[LAK on r2SCAN geometries] amorphous Ga-Zn mixed oxide with a molar Ga-to-Zn ratio of 5:1, H atom (of a hydroxyl; nearest O at 0.970 and 2.37 Å; its O has Ga at 1.91 Å (which has 4 O), Ga at 1.94 Å (5 O)) at interstitial H (charge +1; as a hydroxyl; nearest metals Ga at 2.4 Å, Ga at 2.5 Å, Ga at 2.9 Å, Ga at 3.0 Å and Ga at 3.0 Å) (remark: such values missed their lab check, which had only other elements; a learned potential made the glass): ²H quadrupole coupling C_Q (eQV_zz/h) = 0.281 MHz, EFG asymmetry parameter η = 0.09
[r²SCAN] amorphous oxide with a metal composition of In:Ga:Zn = 1:1:2, H atom (neighbours Zn at 1.60 Å (which has 3 O), Zn at 1.91 Å (5 O); nearest O at 2.60 and 2.63 Å) at interstitial H (charge -1; as H on metal; nearest metals Zn at 1.6 Å, Zn at 1.9 Å, Ga at 2.5 Å, Zn at 2.6 Å and Ga at 3.0 Å) (remark: such values missed their lab check, which had only other elements; a learned potential made the glass; usually not the lowest form at this charge): ²H quadrupole coupling C_Q (eQV_zz/h) = 0.058 MHz, EFG asymmetry parameter η = 0.38
[HSE06 on r2SCAN geometries] amorphous In-Ga mixed oxide with a molar In-to-Ga ratio of 1:2, H atom (of a hydroxyl; nearest O at 0.986 and 1.70 Å; its O has Ga at 1.90 Å (which has 4 O), Ga at 2.15 Å (6 O), In at 2.59 Å (5 O)) at interstitial H (charge +1; as a hydroxyl; nearest metals Ga at 2.3 Å, Ga at 2.7 Å, In at 2.7 Å, Ga at 2.8 Å and Ga at 2.9 Å) (remark: such values missed their lab check, which had only other elements; a learned potential made the glass; includes a lasting rearrangement of the glass): ²H quadrupole coupling C_Q (eQV_zz/h) = 0.228 MHz, EFG asymmetry parameter η = 0.09
[HSE06 on r2SCAN geometries] amorphous In-Zn oxide (In:Zn = 1:2), H atom (neighbours In at 1.87 Å (which has 4 O), Zn at 1.93 Å (4 O); nearest O at 2.61 and 2.73 Å) at an O vacancy holding two H (charge 0; as two H on metals; the missing O was bonded to 2 In and 2 Zn; nearest metals In at 2.1 Å, Zn at 2.2 Å, Zn at 2.4 Å, In at 2.8 Å and Zn at 3.0 Å) (remark: such values missed their lab check, which had only other elements; a learned potential made the glass; includes a lasting rearrangement of the glass): ²H quadrupole coupling C_Q (eQV_zz/h) = 0.048 MHz, EFG asymmetry parameter η = 0.10
[HSE06 on r2SCAN geometries] amorphous In-Ga oxide (In:Ga = 1:1), H atom (of a hydroxyl; nearest O at 0.979 and 2.12 Å; its O has Ga at 2.15 Å (which has 5 O), In at 2.16 Å (5 O), In at 2.35 Å (6 O)) at interstitial H (charge +1; as a hydroxyl; nearest metals Ga at 2.5 Å, In at 2.6 Å, In at 2.9 Å, Ga at 3.1 Å and Ga at 3.2 Å) (remark: such values missed their lab check, which had only other elements; a learned potential made the glass): ²H quadrupole coupling C_Q (eQV_zz/h) = 0.258 MHz, EFG asymmetry parameter η = 0.07
[r²SCAN] amorphous In-Ga mixed oxide with a molar In-to-Ga ratio of 1:5, H atom (of a hydroxyl; nearest O at 0.971 and 2.04 Å; its O has Ga at 1.87 Å (which has 5 O), Ga at 2.14 Å (5 O)) at interstitial H (charge -1; as a hydroxyl; nearest metals Ga at 2.3 Å, Ga at 2.8 Å, Ga at 2.8 Å, Ga at 2.8 Å and Ga at 3.2 Å) (remark: such values missed their lab check, which had only other elements; a learned potential made the glass; the structure isn't a minimum in HSE06; metals trap two of the electrons, and in HSE06 such forms are almost never as stable as charge +1): ²H quadrupole coupling C_Q (eQV_zz/h) = 0.283 MHz, EFG asymmetry parameter η = 0.07
[HSE06 on r2SCAN geometries] amorphous In-Zn mixed oxide with a molar In-to-Zn ratio of 5:1, H atom (neighbours In at 1.95 Å (which has 5 O), In at 1.98 Å (5 O), In at 2.18 Å (5 O); nearest O at 2.74 and 2.74 Å) at an O vacancy holding one H (charge +1; as H on metal; the missing O was bonded to 3 In; nearest metals In at 1.9 Å, In at 2.0 Å, In at 2.1 Å, In at 3.6 Å and In at 3.7 Å) (remark: such values missed their lab check, which had only other elements; a learned potential made the glass): ²H quadrupole coupling C_Q (eQV_zz/h) = 0.042 MHz, EFG asymmetry parameter η = 0.89
[HSE06 on r2SCAN geometries] amorphous In-Zn mixed oxide with a molar In-to-Zn ratio of 2:1, H atom (of a hydroxyl; nearest O at 0.971 and 2.10 Å; its O has Zn at 2.03 Å (which has 5 O), Zn at 2.05 Å (4 O), Zn at 2.18 Å (6 O)) at interstitial H (charge -1; as a hydroxyl; nearest metals Zn at 2.4 Å, Zn at 2.5 Å, Zn at 2.5 Å, Zn at 2.6 Å and In at 3.0 Å) (remark: such values missed their lab check, which had only other elements; a learned potential made the glass; it may ionize in a larger cell; metals trap two of the electrons, and in HSE06 such forms are almost never as stable as charge +1): ²H quadrupole coupling C_Q (eQV_zz/h) = 0.281 MHz, EFG asymmetry parameter η = 0.06
[HSE06 on r2SCAN geometries] amorphous oxide with a metal composition of In:Ga:Zn = 1:4:1, H atom (of a hydroxyl; nearest O at 0.969 and 2.32 Å; its O has Ga at 2.08 Å (which has 6 O), In at 2.11 Å (5 O), In at 2.46 Å (5 O)) at interstitial H (charge -1; as a hydroxyl; nearest metals In at 2.4 Å, Ga at 2.5 Å, Ga at 2.7 Å, In at 2.8 Å and In at 2.8 Å) (remark: such values missed their lab check, which had only other elements; a learned potential made the glass; metals trap two of the electrons, and in HSE06 such forms are almost never as stable as charge +1; includes a lasting rearrangement of the glass): ²H quadrupole coupling C_Q (eQV_zz/h) = 0.289 MHz, EFG asymmetry parameter η = 0.05
[LAK on r2SCAN geometries] amorphous oxide with a metal composition of In:Ga:Zn = 2:1:2, H atom (neighbours Ga at 1.58 Å (which has 3 O), Zn at 1.89 Å (4 O); nearest O at 2.71 and 2.74 Å) at an O vacancy holding one H (charge -1; as H on metal; the missing O was bonded to 1 Ga and 3 Zn; nearest metals Zn at 1.7 Å, Ga at 2.1 Å, Zn at 2.5 Å, Zn at 2.8 Å and In at 2.8 Å) (remark: such values missed their lab check, which had only other elements; a learned potential made the glass; it may ionize in a larger cell; metals trap two of the electrons, and in HSE06 such forms are almost never as stable as charge +1): ²H quadrupole coupling C_Q (eQV_zz/h) = 0.085 MHz, EFG asymmetry parameter η = 0.18
[HSE06 on r2SCAN geometries] amorphous oxide with a metal composition of In:Ga:Zn = 2:3:1, H atom (neighbours Ga at 1.62 Å (which has 3 O), In at 2.25 Å (5 O); nearest O at 2.54 and 2.78 Å) at an O vacancy holding one H (charge +1; as H on metal; the missing O was bonded to 1 In and 2 Ga; nearest metals Ga at 1.8 Å, In at 2.2 Å, Ga at 2.5 Å, Ga at 3.4 Å and Ga at 3.8 Å) (remark: such values missed their lab check, which had only other elements; a learned potential made the glass): ²H quadrupole coupling C_Q (eQV_zz/h) = 0.070 MHz, EFG asymmetry parameter η = 0.20
[r²SCAN] amorphous oxide with a metal composition of In:Ga:Zn = 5:1:6, H atom (neighbours Zn at 1.74 Å (which has 3 O), Zn at 1.75 Å (3 O), Zn at 1.91 Å (3 O); nearest O at 2.73 and 2.82 Å) at an O vacancy holding one H (charge +1; as H on metal; the missing O was bonded to 4 Zn; nearest metals Zn at 1.9 Å, Zn at 1.9 Å, Zn at 1.9 Å, Zn at 2.2 Å and Ga at 3.4 Å) (remark: such values missed their lab check, which had only other elements; a learned potential made the glass): ²H quadrupole coupling C_Q (eQV_zz/h) = -0.043 MHz, EFG asymmetry parameter η = 0.55
[HSE06 on r2SCAN geometries] amorphous oxide with a metal composition of In:Ga:Zn = 1:2:1, H atom (of a hydroxyl; nearest O at 0.968 and 2.55 Å; its O has In at 2.26 Å (which has 6 O), Zn at 2.34 Å (5 O), Zn at 2.42 Å (5 O), In at 2.64 Å (6 O)) at interstitial H (charge -1; as a hydroxyl; nearest metals In at 2.5 Å, Zn at 2.6 Å, In at 2.7 Å, In at 2.7 Å and Zn at 2.8 Å) (remark: such values missed their lab check, which had only other elements; a learned potential made the glass; it may ionize in a larger cell; metals trap two of the electrons, and in HSE06 such forms are almost never as stable as charge +1; includes a lasting rearrangement of the glass): ²H quadrupole coupling C_Q (eQV_zz/h) = 0.297 MHz, EFG asymmetry parameter η = 0.04
[r²SCAN] amorphous oxide with a metal composition of In:Ga:Zn = 3:1:2, H atom (neighbours Ga at 1.66 Å (which has 4 O), Zn at 1.70 Å (4 O); nearest O at 2.46 and 2.56 Å) at an O vacancy holding two H (charge 0; as two H on metals; the missing O was bonded to 2 In, 1 Ga and 1 Zn; nearest metals In at 2.0 Å, In at 2.2 Å, Ga at 2.3 Å, Zn at 2.8 Å and Ga at 3.3 Å) (remark: such values missed their lab check, which had only other elements; a learned potential made the glass; includes a lasting rearrangement of the glass): ²H quadrupole coupling C_Q (eQV_zz/h) = 0.085 MHz, EFG asymmetry parameter η = 0.15
[HSE06 on r2SCAN geometries] amorphous oxide with a metal composition of In:Ga:Zn = 1:3:2, H atom (of a hydroxyl; nearest O at 0.971 and 2.34 Å; its O has Zn at 2.06 Å (which has 4 O), Ga at 2.07 Å (6 O), In at 2.50 Å (4 O)) at interstitial H (charge -1; as a hydroxyl; nearest metals Ga at 2.4 Å, Zn at 2.5 Å, In at 2.6 Å, Zn at 2.8 Å and Zn at 2.8 Å) (remark: such values missed their lab check, which had only other elements; a learned potential made the glass; metals trap two of the electrons, and in HSE06 such forms are almost never as stable as charge +1): ²H quadrupole coupling C_Q (eQV_zz/h) = 0.289 MHz, EFG asymmetry parameter η = 0.03
[r²SCAN] amorphous In-Ga mixed oxide with a molar In-to-Ga ratio of 2:1, H atom (neighbours Ga at 1.53 Å (which has 3 O), In at 2.38 Å (5 O); nearest O at 2.40 and 2.57 Å) at an O vacancy holding one H (charge -1; as H on metal; the missing O was bonded to 2 In and 2 Ga; nearest metals In at 1.6 Å, In at 2.0 Å, Ga at 2.2 Å, Ga at 3.0 Å and Ga at 3.3 Å) (remark: such values missed their lab check, which had only other elements; a learned potential made the glass; it may ionize in a larger cell; metals trap two of the electrons, and in HSE06 such forms are almost never as stable as charge +1; includes a lasting rearrangement of the glass): ²H quadrupole coupling C_Q (eQV_zz/h) = 0.087 MHz, EFG asymmetry parameter η = 0.06